DFT results

rhombohedral Ti5N3H2 (R-3m, #166)
functional: r2SCAN
nearest neighbours (Ti–N): 2.07 Å
nearest neighbours (Ti–H): 2.13 Å

rhombohedral Nb3ZrMg4N8 (R-3m, #166)
functional: r2SCAN
reflectance (450 nm): 33 %
reflectance (550 nm): 19 %
reflectance (633 nm): 10 %
reflectance (650 nm): 8 %